Calculated properties

crystal, space group, method, mean distance from Ag to its 9 nearest neighbours [Å], mean distance from Na to its 9 nearest neighbours [Å]
AgF7Na2Ti, Cm, GGA-PBEsol, 2.725, 2.643